First-principles data

1. Na₂InAlTe₄ (Pc, #7): r2SCAN+rVV10 volume 35.5 Å3/atom